Computed values

[revTPSS] B11 TiAg (P4/nmm): density of states within about 0.2 eV of the Fermi level = 0.443 states/eV per atom, mean Fermi velocity = 4.130 10⁵ m/s
[MVS] LaCuAuGe₂ (I4̄m2): density of states within about 0.2 eV of the Fermi level = 0.251 states/eV per atom
[HSE06] Si₅CGe₄ (R3m), -3% uniaxial strain along [0001], other dimensions held: density of states within about 0.2 eV of the Fermi level = 0.033 states/eV per atom, energy relative to the unstrained cell = 12.61 meV/atom, uniaxial stress, positive in tension = -7.192 GPa
[LAK] Ge2TeSe4S2 (C2), -3% uniaxial strain along [010], other dimensions held: density of states within about 0.2 eV of the Fermi level = 0.065 states/eV per atom
[AM05] HfRu2P2 (I4/mmm): density of states within about 0.2 eV of the Fermi level = 0.344 states/eV per atom
[LAK] CoNi₂Ga (P4/mmm): density of states within about 0.2 eV of the Fermi level = 0.562 states/eV per atom, mean Fermi velocity = 3.323 10⁵ m/s, spin polarisation near the Fermi level = -37.62 %, largest spin moment on one atom = 1.893 μB
[r2SCAN] Zr2Si2TeSe (P4mm), +2% biaxial strain in the (110) plane, other dimensions held: density of states within about 0.2 eV of the Fermi level = 0.159 states/eV per atom, energy relative to the unstrained cell = 7.489 meV/atom, mean in-plane stress, positive in tension = 2.642 GPa
[PBEsol] Nb₄CN₃ (Amm2): density of states within about 0.2 eV of the Fermi level = 0.389 states/eV per atom, shear modulus (Hill average) = 200.5 GPa, Young's modulus (Hill average) = 498.7 GPa, Poisson's ratio (Hill average) = 0.244, longitudinal speed of sound in a polycrystal = 8.498 km/s, transverse speed of sound in a polycrystal = 4.947 km/s
[HSE06] B2 CoAl (Pm3̄m), +3% shear strain between [001] and [110]: density of states within about 0.2 eV of the Fermi level = 0.199 states/eV per atom, mean Fermi velocity = 3.584 10⁵ m/s, energy relative to the unstrained cell = 5.331 meV/atom, shear stress = 5.141 GPa
[r2SCAN+D4] Ba₂CdIn (Fm3̄m): density of states within about 0.2 eV of the Fermi level = 0.796 states/eV per atom, mean Fermi velocity = 4.589 10⁵ m/s
[HSE06] MoTiSiGe3 (C2), -2.25% biaxial strain in the (010) plane, other dimensions held: density of states within about 0.2 eV of the Fermi level = 0.206 states/eV per atom, energy relative to the unstrained cell = 23.00 meV/atom, mean in-plane stress, positive in tension = -11.94 GPa
[PBEsol] RuNiP (P6̄2m): density of states within about 0.2 eV of the Fermi level = 0.753 states/eV per atom, shear modulus (Hill average) = 63.40 GPa, Young's modulus (Hill average) = 176.3 GPa, elastic constant C11 = 336.5 GPa, elastic constant C12 = 275.8 GPa, elastic constant C13 = 200.1 GPa
[PBEsol] TaHfWMo (F4̄3m), on the lattice of TaNbWMo: density of states within about 0.2 eV of the Fermi level = 1.057 states/eV per atom, mean Fermi velocity = 5.912 10⁵ m/s, Drude plasma energy (mean over directions) = 8.600 eV, resistivity times mean free path, ρλ (mean over directions) = 4.810 10⁻¹⁶ Ω m²
[PBEsol] WMo2 (P-1), -3% biaxial strain in the (010) plane: density of states within about 0.2 eV of the Fermi level = 0.576 states/eV per atom, energy relative to the unstrained cell = 45.89 meV/atom, mean in-plane stress, positive in tension = -16.32 GPa
[HSE06] VPd₂Zn (P4/mmm), on the lattice of VPd2Au: density of states within about 0.2 eV of the Fermi level = 0.394 states/eV per atom, mean Fermi velocity = 5.782 10⁵ m/s
[HSE06] ordered TaMo₀.₅W₁.₅ (Cmmm): density of states within about 0.2 eV of the Fermi level = 0.432 states/eV per atom
[LAK] MgCuNiAl (F-43m), on the lattice of MgPtNiAl: density of states within about 0.2 eV of the Fermi level = 0.373 states/eV per atom, mean Fermi velocity = 8.413 10⁵ m/s, largest spin moment on one atom = 0.000 μB
[HSE06] Fe₇Al₂ (P3̄m1), at 9 GPa: density of states within about 0.2 eV of the Fermi level = 0.281 states/eV per atom, spin polarisation near the Fermi level = -7.41 %, largest spin moment on one atom = 2.954 μB
[TM] Ti3C2 (R-3m): density of states within about 0.2 eV of the Fermi level = 0.520 states/eV per atom
[MN15-L] Ga2Al2N3As (P3m1), at 20 GPa: density of states within about 0.2 eV of the Fermi level = 0.177 states/eV per atom
[BLYP] LaAuZn₂Ga (I4mm): density of states within about 0.2 eV of the Fermi level = 0.506 states/eV per atom
[LDA] Pt₃Ga (Pm3̄m), on the lattice of Pt3Sn: density of states within about 0.2 eV of the Fermi level = 0.750 states/eV per atom, mean Fermi velocity = 3.186 10⁵ m/s
[PBEsol] V3IrGeSi3 (R3): density of states within about 0.2 eV of the Fermi level = 0.773 states/eV per atom
[LDA] CuGePTe (R3m): density of states within about 0.2 eV of the Fermi level = 0.318 states/eV per atom, mean Fermi velocity = 4.570 10⁵ m/s
[r2SCAN+SOC] SrMgGa₄ (P6/mmm): density of states within about 0.2 eV of the Fermi level = 0.420 states/eV per atom
[PBEsol] MgYAuGa (F-43m) (remark: doubtful): density of states within about 0.2 eV of the Fermi level = 0.335 states/eV per atom, mean Fermi velocity = 8.340 10⁵ m/s
[PBEsol] RuIrGeSi (Cmmm): density of states within about 0.2 eV of the Fermi level = 0.470 states/eV per atom
[HSE06] ZrVAs₂ (P6₃mc), on the lattice of ZrTiAs2: density of states within about 0.2 eV of the Fermi level = 0.241 states/eV per atom, spin polarisation near the Fermi level = -9.77 %, largest spin moment on one atom = 2.370 μB
[HSE06] LaCu₂Si (R3̄m): density of states within about 0.2 eV of the Fermi level = 0.505 states/eV per atom, mean Fermi velocity = 5.373 10⁵ m/s, shear modulus (Hill average) = 41.48 GPa, Young's modulus (Hill average) = 107.5 GPa, elastic constant C11 = 178.2 GPa, elastic constant C12 = 57.49 GPa
[PBEsol] TiNbC₂ (Pmm2): density of states within about 0.2 eV of the Fermi level = 0.829 states/eV per atom, mean Fermi velocity = 2.708 10⁵ m/s
[r2SCAN] D022 VNi₃ (I4/mmm): density of states within about 0.2 eV of the Fermi level = 0.616 states/eV per atom, mean Fermi velocity = 2.907 10⁵ m/s, Drude plasma energy (mean over directions) = 3.898 eV, Drude plasma energy (in the basal plane) = 3.884 eV, Drude plasma energy (along c) = 3.925 eV, resistivity times mean free path, ρλ (mean over directions) = 12.16 10⁻¹⁶ Ω m²
[PBEsol] Zr4TiZn (P4/mmm): density of states within about 0.2 eV of the Fermi level = 1.148 states/eV per atom, shear modulus (Hill average) = 32.14 GPa, Young's modulus (Hill average) = 87.29 GPa, elastic constant C11 = 146.0 GPa, elastic constant C12 = 60.29 GPa, elastic constant C13 = 95.98 GPa